Computed values

* hexagonal Bi₂GaY₆ (P-62m, #189), neutral interstitial Ga (Gaᵢ), 27-atom cell: r2SCAN+D3(BJ)-ATM average DOS within approximately ±0.4 eV of the Fermi level 0.973 states/eV per atom